We ran LAK on r²SCAN geometries on an O atom (neighbours In at 2.07 Å (which has 4 O), In at 2.13 Å (5 O), In at 2.13 Å (5 O); 2.58 Å from the defect) at an O vacancy with one H 3.2 Å away (charge 0; as H on metal; the missing O was bonded to 3 In and 1 Ga; the metals nearest to the vacant site are In at 1.9 Å, Zn at 2.1 Å, In at 2.3 Å, Ga at 3.0 Å and Ga at 3.5 Å) in underdense amorphous InGaZnO4 of density 5.53 g/cm³ (remark: not checked against measurements; a learned potential made the glass; this form is never the stable one in HSE06) and found that its isotropic component of the ¹⁷O hyperfine tensor is -94.0 MHz, its smallest-magnitude principal value of the ¹⁷O hyperfine tensor is -84.0 MHz, its ¹⁷O HFC tensor principal value of intermediate magnitude is -84.0 MHz and its principal ¹⁷O hyperfine coupling constant of largest magnitude is -114 MHz.
We ran LAK on r²SCAN geometries on an O atom (neighbours Zn at 1.87 Å (which has 3 O), Zn at 1.94 Å (4 O), Zn at 2.03 Å (4 O), Zn at 2.04 Å (4 O); 2.04 Å from the defect) at an O vacancy holding one H (charge 0; as H on metal; the missing O was bonded to 4 Zn; nearest metals Zn at 1.9 Å, Zn at 2.1 Å, Zn at 2.1 Å, Zn at 2.7 Å and Zn at 3.3 Å) in a-In-Zn-O (cation ratio In:Zn = 1:3) (remark: not checked against measurements; a learned potential made the glass; the structure isn't a minimum in HSE06; it may ionize in a larger cell; this form is never the stable one in HSE06) and found that its isotropic component of the ¹⁷O hyperfine tensor is -34.9 MHz, its smallest-magnitude principal value of the ¹⁷O hyperfine tensor is -27.5 MHz, its ¹⁷O HFC tensor principal value of intermediate magnitude is -27.7 MHz and its principal ¹⁷O hyperfine coupling constant of largest magnitude is -49.4 MHz.
When an O atom (neighbours Zn at 1.95 Å (which has 4 O), Zn at 2.07 Å (3 O), In at 2.24 Å (5 O), In at 2.30 Å (6 O); 2.66 Å from the defect) at an O vacancy with one H 2.7 Å away (charge 0; as H on metal; the missing O was bonded to 1 In and 3 Zn; the metals nearest to the vacant site are Zn at 1.9 Å, Zn at 2.0 Å, In at 2.2 Å, Zn at 2.2 Å and Zn at 3.1 Å) in amorphous In-Ga-Zn oxide (In:Ga:Zn = 5:1:6) is calculated with LAK on r²SCAN geometries (remark: not checked against measurements; a learned potential made the glass; it may ionize in a larger cell; this form is never the stable one in HSE06), the isotropic component of the ¹⁷O hyperfine tensor is -43.3 MHz, the smallest-magnitude principal value of the ¹⁷O hyperfine tensor is -37.8 MHz, the ¹⁷O HFC tensor principal value of intermediate magnitude is -38.4 MHz and the principal ¹⁷O hyperfine coupling constant of largest magnitude is -53.6 MHz.
We ran LAK on r²SCAN geometries on an O atom (neighbours Zn at 1.95 Å (which has 5 O), Zn at 1.97 Å (4 O), Zn at 2.00 Å (5 O), In at 2.14 Å (6 O); 3.02 Å from the defect) at an O vacancy with one H 2.7 Å away (charge 0; as H on metal; the missing O was bonded to 1 In and 3 Zn; the metals nearest to the vacant site are Zn at 1.8 Å, Zn at 1.9 Å, Zn at 1.9 Å, In at 2.6 Å and In at 2.9 Å) in a-In-Zn-O (cation ratio In:Zn = 1:2) (remark: not checked against measurements; a learned potential made the glass; it may ionize in a larger cell; this form is never the stable one in HSE06) and found that its isotropic component of the ¹⁷O hyperfine tensor is -32.4 MHz, its smallest-magnitude principal value of the ¹⁷O hyperfine tensor is -25.9 MHz, its ¹⁷O HFC tensor principal value of intermediate magnitude is -26.0 MHz and its principal ¹⁷O hyperfine coupling constant of largest magnitude is -45.4 MHz.
We ran LAK on r²SCAN geometries on an O atom (neighbours Ga at 1.87 Å (which has 4 O), Ga at 1.92 Å (4 O), Ga at 1.93 Å (3 O); 2.7 Å from the defect) at an O vacancy holding one H (charge 0; as H on metal; the missing O was bonded to 1 In and 2 Ga; nearest metals Ga at 1.7 Å, In at 2.2 Å, Ga at 2.9 Å, Ga at 3.2 Å and Ga at 3.6 Å) in amorphous In-Ga-Zn oxide (In:Ga:Zn = 1:4:1) (remark: not checked against measurements; a learned potential made the glass; it may ionize in a larger cell; this form is never the stable one in HSE06) and found that its isotropic component of the ¹⁷O hyperfine tensor is -149 MHz, its smallest-magnitude principal value of the ¹⁷O hyperfine tensor is -134 MHz, its ¹⁷O HFC tensor principal value of intermediate magnitude is -135 MHz and its principal ¹⁷O hyperfine coupling constant of largest magnitude is -176 MHz.
When an O atom (neighbours Zn at 1.90 Å (which has 4 O), Zn at 1.94 Å (4 O), Zn at 2.06 Å (4 O), In at 2.28 Å (4 O); 3.19 Å from the defect) at an O vacancy with one H 4.7 Å away (charge 0; as H on metal; the missing O was bonded to 1 In and 2 Zn; the metals nearest to the vacant site are In at 1.6 Å, Zn at 2.2 Å, Zn at 2.4 Å, Zn at 3.1 Å and Ga at 3.4 Å) in amorphous In-Ga-Zn-O (In:Ga:Zn = 1:1:2) is calculated with LAK on r²SCAN geometries (remark: not checked against measurements; a learned potential made the glass; it may ionize in a larger cell; this form is never the stable one in HSE06), the isotropic component of the ¹⁷O hyperfine tensor is -63.9 MHz, the smallest-magnitude principal value of the ¹⁷O hyperfine tensor is -49.7 MHz, the ¹⁷O HFC tensor principal value of intermediate magnitude is -49.8 MHz and the principal ¹⁷O hyperfine coupling constant of largest magnitude is -92.0 MHz.
When an O atom (neighbours Zn at 1.86 Å (which has 3 O), In at 2.07 Å (5 O), In at 2.13 Å (5 O); 2.74 Å from the defect) at interstitial H (charge 0; as H on metal; nearest metals Zn at 1.8 Å, In at 2.2 Å, In at 2.8 Å, In at 3.0 Å and Zn at 3.1 Å) in amorphous In-Zn oxide (In:Zn = 5:1) is calculated with LAK on r²SCAN geometries (remark: a learned potential made the glass; the structure isn't a minimum in HSE06; this form is never the stable one in HSE06), the isotropic component of the ¹⁷O hyperfine tensor is -10.4 MHz, the smallest-magnitude principal value of the ¹⁷O hyperfine tensor is -1.3 MHz, the ¹⁷O HFC tensor principal value of intermediate magnitude is -1.9 MHz and the principal ¹⁷O hyperfine coupling constant of largest magnitude is -27.9 MHz.
We ran LAK on r²SCAN geometries on an O atom (neighbours Ga at 1.81 Å (which has 4 O), Zn at 1.94 Å (4 O), Zn at 1.96 Å (3 O); 2.27 Å from the defect) at an O vacancy (charge +1; the missing O was bonded to 2 Ga and 2 Zn; nearest metals Zn at 1.8 Å, Zn at 1.8 Å, Ga at 2.1 Å, Ga at 2.4 Å and Ga at 3.5 Å) in a-Ga-Zn-O (cation ratio Ga:Zn = 2:1) (remark: not checked against measurements; a learned potential made the glass; this form is never the stable one in HSE06) and found that its isotropic component of the ¹⁷O hyperfine tensor is -81.0 MHz, its smallest-magnitude principal value of the ¹⁷O hyperfine tensor is -71.0 MHz, its ¹⁷O HFC tensor principal value of intermediate magnitude is -72.0 MHz and its principal ¹⁷O hyperfine coupling constant of largest magnitude is -99.0 MHz.
We ran HSE06 on r²SCAN geometries on an O atom (neighbours Ga at 1.86 Å (which has 3 O), Zn at 2.04 Å (4 O), In at 2.21 Å (5 O), In at 2.29 Å (6 O); 3.42 Å from the defect) at an O vacancy holding one H (charge 0; as H on metal; the missing O was bonded to 1 In, 1 Ga and 2 Zn; nearest metals Zn at 1.8 Å, Ga at 1.9 Å, Zn at 2.1 Å, In at 2.6 Å and Zn at 3.3 Å) in amorphous In-Ga-Zn-O (In:Ga:Zn = 4:2:3) (remark: not checked against measurements; a learned potential made the glass; it may ionize in a larger cell; this form is never the stable one in HSE06) and found that its isotropic component of the ¹⁷O hyperfine tensor is -103 MHz, its smallest-magnitude principal value of the ¹⁷O hyperfine tensor is -94.0 MHz, its ¹⁷O HFC tensor principal value of intermediate magnitude is -95.0 MHz and its principal ¹⁷O hyperfine coupling constant of largest magnitude is -120 MHz.